DFT results

Si7Sn (P3m1, No. 156), (0001) biaxial strain, ε = +1%; PBEsol; V/N 22 Å³ per atom
CdO3Zn2 (Cm, No. 8), (001) biaxial strain, ε = +2.4%; PET-OMat-S (machine-learned potential); strain energy per atom 8.569 meV per atom; average in-plane stress (σxx + σyy)/2 (tensile > 0) 4.062 GPa
HfO8TiZr2 (C222, No. 21); r2SCAN; computed energy gap 3.4 eV
Fe2Hf (Fd-3m, No. 227); RPBE; computed energy gap 0.0 eV
iron pyrite (FeS2); vdW-DF; VRH Poisson's ratio 0.157; polycrystalline longitudinal sound velocity 7.869 km/s; transverse acoustic velocity vT in polycrystalline form 5.018 km/s; Debye temperature derived from elastic moduli 678.3 K [lab value: Poisson's ratio = 0.137 (pyrite), longitudinal speed of sound = 8.1 km/s (pyrite), transverse speed of sound = 5.18 km/s (pyrite, isotropic polycrystalline average), Debye temperature = 630 K (cubic, calorimetric)]
GeSi3TiV (C2, No. 5), -2.4% [100] uniaxial strain; SevenNet-l3i5 (machine-learned potential); strain energy per atom 4.680 meV per atom; uniaxial stress (+ tensile, − compressive) -4.577 GPa
CGe2Si (P-6m2, No. 187); HSEsol; computed energy gap 0.0 eV
ZnGeN2 (P3m1); PBEsol; bulk modulus 161 GPa